crystal & space group & case & theory & remark & result \\
\hline
gaseous Sc(C13H28N3)3 (C13H28N3 has SMILES CC(C)N=C([N-]C(C)C)N(C(C)C)C(C)C) & - & from the crystal with space group P21/c, 4 formula units per primitive cell, hypothetical packing copied from the Ce analogue & rev-vdW-DF2 & - & dipole moment 0.93 D; mean Sc-N bond length 2.246 Å \\
NiSi & Pnma & La on Ni's site & r2SCAN & - & Bader charge of La 1.17 e; magnetic moment of La 0 μB; relaxation volume 27.8 Å³; shortest La-Ni distance 2.60 Å; shortest La-Si distance 2.75 Å \\
single Si adatom on 1L-WS2 & - & - & rev-vdW-DF2 & not checked against measurements & adsorption energy from the free atom (negative if bound) -1.329 eV \\
the gas-phase abstraction Hf(CH3O)4 + OH → Hf(CH3O)3(HCHO) + H2O & - & - & ωB97X-D3(BJ) & - & reaction entropy at 298 K and 1 bar 42.6 J/(mol K); zero-point contribution to the reaction enthalpy -5.0 kJ/mol \\
surface obtained from bare rutile GeO2(110) by removing 5.6 O per nm² and incorporating 2 Cl for every O lost & - & removal of one surface atom as GeCl4(g), 1.07 nm² supercell & RPBE//r2SCAN+rVV10 & not checked against measurements; a rebuilt layer, which a real surface needn't reach; an upper bound; sensitive to the slab's thickness & removal energy (at the easiest site found, with any ligands taken from the surface) -0.32 eV \\
α-cristobalite SiO2(101) surface with a single-silanol density of 4.9 nm⁻² & - & reaction O-Ni(C5H5)* + H2O → O-Ni(OH)* + CpH (co-reactant's ligand exchange; following O-H* + NiCp2 → O-Ni(C5H5)* + CpH; the grafted Ni is bonded to one O of the surface), 1.63 nm² supercell & r2SCAN+rVV10 & - & H-C distance at the transition state (a bond that the reaction forms) 1.33 Å; Ni-O distance at the transition state (a bond that the reaction forms) 1.96 Å; O-H distance at the transition state (a bond that the reaction breaks) 1.33 Å; Ni-C distance at the transition state (a bond that the reaction breaks, shortest of 5) 2.13 Å; Ni-C distance at the transition state (a bond that the reaction breaks, longest of 5) 2.95 Å; lower bound on the transition state's imaginary frequency 960 cm-1 \\
W & Im-3m & ordered alloy with Cd substituting for 1 of 16 W atoms, charge-neutral W15Cd cell with Pm-3m symmetry, uniaxial tensile loading along [100], all other stress components relaxed to zero & r2SCAN & - & transverse strain (perpendicular to the load and to [010], at 15% tensile strain) -4.9 %; transverse strain (perpendicular to the load and to [010], at 17.5% tensile strain) -5.8 %; transverse strain (perpendicular to the load and to [010], at 18.8% tensile strain) -6.3 %; transverse strain (perpendicular to the load and to [010], at 20% tensile strain) -6.9 % \\
c-In2O3 & - & Zn_{In}-Ti_{In} complex, charge +1, spin 1/2, on the In site with 6 O at a mean 2.19 Å and the In site with 6 O at a mean 2.19 Å, about C1 symmetry, nucleus: O with 3 In at 2.16 to 2.26 Å, with the most spin & r2SCAN on HSE06 geometries & a lower, rearranged state exists & quadrupole coupling eQVzz/h of ¹⁷O -10.5 MHz; net spin on the atom (in its Voronoi cell) 0.706 electrons \\
V at an Zr site in a-Zr41Si11N48 & - & mean across local environments, one per site & RPBE on r2SCAN geometries & not checked against measurements; a learned potential made the glass & substitution energy (against bulk V and bulk Zr) 1.64 eV \\
gaseous SbO2 & - & name: antimony dioxide & binary-encounter-Bethe (BEB) theory on Hartree-Fock orbitals with an ωB97M-V threshold & not checked against measurements & total electron-impact ionization cross section at 12 eV 0.366 Å²; total electron-impact ionization cross section at 15 eV 1.28 Å²; total electron-impact ionization cross section at 20 eV 2.79 Å²; total electron-impact ionization cross section at 30 eV 4.91 Å²; total electron-impact ionization cross section at 50 eV 6.63 Å²; total electron-impact ionization cross section at 70 eV 7.05 Å² \\
alpha-Al2O3 & - & Re_{Al} center, μ_tot(q = +4) = 0 μB, μ_tot(q = +3) = 1 μB & r2SCAN & an unsure charge correction; such energies were too low in their lab check & vertical emission energy if radiative (electron capture at charge +4) 6.15 eV; vertical photoionization energy (hole release from charge +4) 1.00 eV \\
the reaction Cu(P(CH3)3)(acac)* → Cu(P(CH3)3)* + acac* on Al-terminated θ-CuAl2(001) precovered with 10.9 Al per nm² & - & 1.83 nm² cell, acac: acetylacetonate & optB88-vdW//rev-vdW-DF2 & the same calculation in rev-vdW-DF2 missed its lab check on clean surfaces' barriers; the surface itself rearranges; the layer rearranges into a higher form than its reference, and a lower one may exist; the saddle has no imaginary mode on a rigid slab; an earlier saddle may be higher; the top lies below the separated reactants or products & reverse activation barrier from the separately adsorbed products 1.41 eV \\
(111) CaF2 & - & reaction Ca(NMe2)* + F* → Ca vacancy + CaF(NMe2)(g) at a top Ca atom (originally bonded to 7 F), 1.52 nm² supercell & rev-vdW-DF2//r2SCAN+rVV10 & not checked against measurements & desorption energy of the etch product 5.35 eV \\
H-capped Si(110) (every first-layer Si bearing a single H) & - & ordered monolayer of the alkene C12H7F17 (Si-H* + R-CH=CH2 → Si-CH2CH2R*, R = 1H,1H,2H,2H-perfluorodecyl), 2.39 molecules/nm², 1 per cell & rev-vdW-DF2 & this kind of calculation missed its lab check; such tilts were far too large & tilt of the tails from the surface normal 55 degrees \\
MgZnO2:Nb (space group Pmc2₁) with Nb substituting 6.25% of Zn, [Nb_Zn] = 1.3×10²¹ cm⁻³ & - & ordered alloy, neutral dopants in a periodic supercell, undoped r2SCAN lattice parameters, without SOC & LAK on r2SCAN geometries & not checked against measurements & mean energy of the second-lowest majority-spin Nb d level in the conduction band (above the valence band edge) 5.19 eV; bottom of the second-lowest majority-spin Nb d level in the conduction band (above the valence band edge) 5.02 eV; top of the second-lowest majority-spin Nb d level in the conduction band (above the valence band edge) 5.75 eV; filling of the second-lowest majority-spin Nb d level in the conduction band 0.0 %; share on Nb of the second-lowest majority-spin Nb d level in the conduction band 62 % \\
entrance-channel complex of the gas-phase AlHCl2 + BH3 → AlH2Cl + BH2Cl exchange reaction & - & S = 0 & ωB97X-D3(BJ) & - & B-Cl distance (bond that the reaction forms) 3.62 Å; B-Cl Mayer bond order (bond that the reaction forms) 0.00 \\
a shorted capacitor of wurtzite Al0.67Sc0.33N (0001) between Ti-ended TiN(111) electrodes & - & 8 cation planes thick, ordered alloy with zigzag chains of the rarer cation, rock-salt TiN strained to fit the film, abrupt single-domain model, with Hf in place of all the outermost cations at its top interface, polarized toward the top interface & TASK on r2SCAN+rVV10 geometries & not checked against measurements; the electrode is strained by up to 5.6% & out-of-plane electric field in the film (negative if it opposes the polarization) 2.6 MV/cm \\
Mo3Al & Pm-3n & freestanding 1.42 nm (100) film, 11-layer slab, Al/Mo-terminated on both sides, transport along the lower-conductivity in-plane <100> direction at 300 K, projected onto atomic spheres & r2SCAN & - & share of the ballistic conductance (layer 7 from the top, Al/Mo) 8.9 %; share of the ballistic conductance (layer 8 from the top, Mo) 4.9 %; share of the ballistic conductance (layer 9 from the top, Al/Mo) 8.1 %; share of the ballistic conductance (layer 10 from the top, Mo) 5.9 %; share of the ballistic conductance (layer 11 from the top, Al/Mo) 18.3 % \\
AlN(0001), with three F for every four top Al atoms & - & surface Al atom (bonded to 3 N and F; 1.8 Å below the adsorbate-free surface's top heavy atom; one of 2 alike) beside intact adsorbed SiH4, coverage 1.00 per nm² & PBEsol ΔSCF on r2SCAN+rVV10 geometries & its lab check passed, but had no case like this; the slab has an unscreened polarization field; the slab's own field lowers the top's lines by roughly 0.55 eV against the substrate's; its calibration, in a metal, may not carry over; a bond of the surface opens & core-level Al 2p3/2 binding energy (from the vacuum level of the adsorbate-free surface, calibrated to one measured line) 80.68 eV \\
amorphous phase of In-Ga-Zn-O with 1:1:4 cation stoichiometry & - & O atom (bonded to 1 Ga and 2 Zn; 2.65 Å from the defect) at an O vacancy holding two H (charge 0; as two H on metals; the missing O was bonded to 2 In and 2 Zn; nearest metals In at 2.0 Å, Zn at 2.1 Å, Zn at 2.2 Å, In at 2.9 Å and Ga at 3.1 Å) & r2SCAN & such values missed their lab check; a learned potential made the glass & quadrupole coupling C_Q of ¹⁷O 4.78 MHz; field-gradient asymmetry η 0.19 \\
the reaction HCOOH* → HCOO* + H* on Ir(111) precovered with 1.9 (EtCp) per nm² & - & 1.61 nm² cell & r2SCAN+rVV10//rev-vdW-DF2 & the same calculation in rev-vdW-DF2 missed its lab check on clean surfaces' barriers & activation barrier from the adsorbed reactant 0.06 eV; reverse activation barrier from the separately adsorbed products 0.82 eV \\
gallium zinc oxide (amorphous, 1 Ga per 5 Zn) & - & Zn atom (bonded to 3 O and 1 H; to 4 O without the defect; 1.85 Å from the defect) at an O vacancy holding one H (charge +1; as H on metal; the missing O was bonded to 4 Zn; nearest metals Zn at 1.8 Å, Zn at 1.9 Å, Zn at 2.6 Å, Zn at 2.7 Å and Zn at 3.1 Å) & r2SCAN & not checked against measurements; a learned potential made the glass; without the cell's charged background, about 0.2 eV higher per unit of positive charge; with the core hole its sign may differ & initial-state Zn 1s binding-energy shift (relative to its element's mean in the defect-free film) 0.62 eV; initial-state Zn 1s binding-energy shift (relative to the same atom without the defect) 0.48 eV \\
Ru & Fm-3m & under (111)[-1-12] shear, all other stress components relaxed & r2SCAN & past the first instability in r2SCAN & lowest phonon frequency (over a small supercell's wavevectors without the translations, negative if imaginary, at 10.5% shear strain) -0.39 THz; lowest phonon frequency (over a small supercell's wavevectors without the translations, negative if imaginary, at 14% shear strain) -2.48 THz; lowest phonon frequency (over a small supercell's wavevectors without the translations, negative if imaginary, at 24.5% shear strain) -4.91 THz \\
aqueous In(OH)2(H2O)-PH2 + HF reaction (In–P cleavage, InP cluster model) & - & 3 additional explicit water molecules, 1 M etchant, pathway in which the metal first binds the incoming group & DLPNO-CCSD(T)/CBS//B3LYP-D4 plus ωB97M-V/SMD solvation & this method missed its lab check; includes the metal's uptake of water; the metal may hold too few waters & Gibbs energy of the product complex relative to the separated reactants (25 °C) -0.5 kJ/mol \\